Computed values

| Crystal | Case | Method | Remark | Result |
|---|---|---|---|---|
| bare InP(110) | O atom (bonded to P of the surface) of adsorbed atomic O, coverage 0.68 per nm² | PBEsol ΔSCF on r2SCAN+rVV10 geometries | its lab check passed, but had no case like this | core-level O 1s binding energy (from the vacuum level of the adsorbate-free surface, calibrated to one measured line) 534.16 eV |
| hydroxylated monoclinic ZrO2(-111) surface (4.5 bridging OH/nm²) | surface O atom (bonded to H and Zr, and to Si of the adsorbate; 0.9 Å above the adsorbate-free surface's top heavy atom) beside intact adsorbed SiH3(NiPr2), surface coverage 0.75 nm⁻² | HSE06 ΔSCF on r2SCAN+rVV10 geometries | its lab check passed, but had no case like this; a bond of the surface opens | core-level O 1s binding energy (from the vacuum level of the adsorbate-free surface, calibrated to one measured line) 536.76 eV; core-level O 1s binding-energy shift (relative to the substrate's own line) 2.13 eV |
| α-cristobalite SiO2(101) slab with single (Q3) silanols at a coverage of 4.9 nm⁻² | O atom (in C10H24N3O3W; bonded to 2 O) of the adsorbed product of the step O-W(NtBu)2(NMe2)* + O3 → O-W(NtBu)2(NMeCH2-OOOH)* (earlier: W(NtBu)2(NMe2)2 binds at O-H and loses NMe2 as HNMe2), surface coverage 0.61 nm⁻² | HSE06 ΔSCF on r2SCAN+rVV10 geometries | its lab check passed, but had no case like this; the product may have lower forms; less sure, as electrons probably drifted into a level that the hole pulls down | core-level O 1s binding energy (from the vacuum level of the adsorbate-free surface, calibrated to one measured line) 541.03 eV; core-level O 1s binding-energy shift (relative to the substrate's own line) 3.08 eV |
| amorphous Ta2O5 surface with OH at an areal density of 4.7 nm⁻² | O atom (in C3H8AlO2; bonded to H and Al) of the adsorbed product of the step O-AlMe(OiPr)* + H2O → O-Al(OH)(OiPr)* + CH4 (earlier: AlMe2(OiPr) monomer binds at O-H and loses Me as CH4), surface coverage 0.79 nm⁻² | HSE06 ΔSCF on r2SCAN+rVV10 geometries | its lab check passed, but had no case like this; one small patch, and a learned potential made the glass; the surface is metastable, as it has a lower form; the product may have lower forms | core-level O 1s binding energy (from the vacuum level of the adsorbate-free surface, calibrated to one measured line) 535.85 eV; core-level O 1s binding-energy shift (relative to the substrate's own line) 0.54 eV |
| pristine am-Al2O3 surface | surface O atom (bonded to 2 Al, and to Ga of the adsorbate; 0.2 Å below the adsorbate-free surface's top heavy atom) beside reacted GaMe3 (split into C2H6Ga (on O) and CH3 (on Al)), surface coverage 0.90 nm⁻² | r2SCAN ΔSCF on r2SCAN+rVV10 geometries | its lab check passed, but had no case like this; one small patch, and a learned potential made the glass; other products may be lower | core-level O 1s binding energy (from the vacuum level of the adsorbate-free surface, calibrated to one measured line) 536.20 eV; core-level O 1s binding-energy shift (relative to the substrate's own line) -0.67 eV; initial-state part of the O 1s shift (relative to the substrate's own line) -0.55 eV; final-state (screening) part of the O 1s shift (relative to the substrate's own line) -0.12 eV |
| a-ZrO2 between two TiN(001) contacts (5.2 extra O/nm²) | added O atom (bonded to 5 Ti at 2.00 to 2.31 Å; in the electrode's outer plane) at O on N's site (in the electrode's outer plane) in a stack | LAK ΔSCF on r2SCAN geometries | atoms' shifts narrowly missed their lab check; one small model of the interface; the oxide's binding energies are probably too high | core-level O 1s binding energy (from the Fermi level, calibrated to one measured line) 530.45 eV |
| o-phase Hf0.5Zr0.5O2 MIM stack with TiN(111) as both electrodes | added O atom (bonded to 6 Ti at 2.13 to 2.25 Å; 1.2 Å into the electrode from the electrode's outer plane that the polarization points towards) at O on N's site (1.2 Å into the electrode from the electrode's outer plane that the polarization points towards) in a stack | r2SCAN ΔSCF | atoms' shifts narrowly missed their lab check; one small model of the interface; the stack's own moments are left out | core-level O 1s binding energy (from the Fermi level, calibrated to one measured line) 531.80 eV |
| bare bixbyite In2O3(111) | surface O atom (bonded to 3 In, and to Xe of the adsorbate; 0.1 Å above the adsorbate-free surface's top heavy atom) beside reacted XeF2 (split into FXe (on O) and F (on In)), coverage 0.56 per nm² | HSE06 ΔSCF on r2SCAN+rVV10 geometries | its lab check passed, but had no case like this; other products may be lower | core-level O 1s binding energy (from the vacuum level of the adsorbate-free surface, calibrated to one measured line) 535.88 eV; core-level O 1s binding-energy shift (relative to the substrate's own line) 0.98 eV |
| Si0.5Ge0.5(001) channel strained to Si with HfO2/SiO2 as gate dielectric | mean line of the regular O atoms inside the amorphous SiO2 on the channel's upper face in a stack | PBEsol ΔSCF on HSE06 geometries | one small model of the interface; the alloy is an ordered stand-in | core-level O 1s binding energy (from the valence band maximum of Si0.5Ge0.5, calibrated to one measured line) 532.93 eV |
| hydroxylated (0001) surface of wurtzite ZnO with 5.6 bridging OH groups per nm² | O atom (in C3H10NOSn; bonded to H and Sn, and to Zn of the surface) of the adsorbed product of the step O-SnMe(NMe2)2* + H2O → O-SnMe(NMe2)(OH)* + HNMe2 (earlier: SnMe(NMe2)3 binds at O-H and loses NMe2 as HNMe2), surface coverage 0.92 nm⁻² | r2SCAN ΔSCF on r2SCAN+rVV10 geometries | its lab check passed, but had no case like this; the slab has an unscreened polarization field; the slab's own field lowers the top's lines by roughly 0.2 eV against the substrate's; the product may have lower forms | core-level O 1s binding energy (from the vacuum level of the adsorbate-free surface, calibrated to one measured line) 534.66 eV; core-level O 1s binding-energy shift (relative to the substrate's own line) 1.38 eV; initial-state part of the O 1s shift (relative to the substrate's own line) 0.45 eV |
| pristine monoclinic HfO2(001) | surface O atom (bonded to Hf, and to Si of the adsorbate; 0.8 Å above the adsorbate-free surface's top heavy atom) beside reacted Si2Cl6 (split into Cl4Si2 (on O) and 2 × Cl (on Hf)), surface coverage 0.95 nm⁻² | HSE06 ΔSCF on r2SCAN+rVV10 geometries | its lab check passed, but had no case like this; the surface is metastable, as it has a lower form; other products may be lower | core-level O 1s binding energy (from the vacuum level of the adsorbate-free surface, calibrated to one measured line) 536.09 eV; core-level O 1s binding-energy shift (relative to the substrate's own line) 0.05 eV |
| clean β-Si3N4(0001) slab | O atom (in C12H9Co2O6; bonded to C; one of 3 alike) of reacted dicobalt hexacarbonyl tert-butylacetylene (split into C12H9Co2O6 (on N and Si) and H (on N)), surface coverage 0.67 nm⁻² | r2SCAN ΔSCF on r2SCAN+rVV10 geometries | its lab check passed, but had no case like this; the surface is metastable, as it has a lower form; other products may be lower; less sure, as electrons probably drifted into a level that the hole pulls down | core-level O 1s binding energy (from the vacuum level of the adsorbate-free surface, calibrated to one measured line) 538.42 eV |